| Compound | Space group | Method | Volume [Å³ per atom] |
|---|---|---|---|
| Sr$_4$SiGeF$_{16}$ | C2/m, no. 12 | HSE06 hybrid DFT | 14.7 |
| MgAuInTe$_3$ | P1, no. 1 | DFT (PBEsol) | 32.9 |
| Ir$_2$RhCo$_3$ | P3m1, no. 156 | MACE-MPA-0 (machine-learned potential) | 13.0 |
| Ni$_4$Cu$_2$Ag | Amm2, no. 38 | EAM (force field) | 12.3 |
| ScFe$_4$Si$_2$ | P4$_2$/mnm, no. 136 | PET-OMat-S (machine-learned potential) | 12.5 |
| Pb$_2$Cd$_6$Se$_4$Te$_3$S | Fmm2, no. 42 | r2SCAN meta-GGA | 33.2 |
| La$_4$AgZn$_2$Al | C2/m, no. 12 | DFT (PBEsol) | 25.8 |
| NbPd | C2/m, no. 12 | r2SCAN meta-GGA | 16.4 |
| Cr$_2$Al$_3$ | P4$_1$32, no. 213 | r2SCAN meta-GGA | 13.5 |
| Al2Te3 | R-3 | SevenNet-l3i5 (machine-learned potential) | 27.3 |
| Pd$_3$Te$_2$Se$_2$ | Cm, no. 8 | r2SCAN meta-GGA | 21.6 |
| OsSbTe | P2$_1$/c, no. 14 | DFT (PBEsol) | 22.1 |